Calculated properties

SiGe (No. 194) / AM05 / bulk modulus: 85 GPa
antiperovskite Ti3InC (Pm-3m) / PBEsol / bulk modulus: 159 GPa
Pt2GeSi (Pmma) / PET-OMat-S (machine-learned potential) / bulk modulus: 156 GPa
Fe2Co3Pt3 (Fmmm) / MACE-MPA-0 (machine-learned potential) / bulk modulus: 216 GPa
AlGaLu2O6 (No. 8) / SevenNet-0 (machine-learned potential) / bulk modulus: 120 GPa
HgMgSe2 (P63mc) / PBEsol / bulk modulus: 49 GPa
Sn2SSe (Pmc21) / rVV10 / bulk modulus: 30 GPa
GeWO5 (No. 38) / PET-OMat-S (machine-learned potential) / bulk modulus: 166 GPa
NbCrS4 (No. 187) / rVV10 (remark: doubtful) / bulk modulus: 53 GPa
hexagonal diamond Si / PBE / bulk modulus: 89 GPa [observed: Si (diamond, Fd-3m): bulk modulus = 97.9 GPa (isothermal)]
Au (Fm-3m) / PBE / bulk modulus: 138 GPa [observed: bulk modulus = 171 GPa (fcc, 298 K, from elastic constants)]
AgPtZr2 (No. 123) / EAM (force field) (remark: doubtful: it relaxed to a cell whose proportions differ from the given one's by over 8%) / bulk modulus: 129 GPa